FeCo4Ga3 (P4/mmm) by DFT-PBEsol -> transverse speed of sound in a polycrystal 3.016 km/s, elastic Debye temperature 447.2 K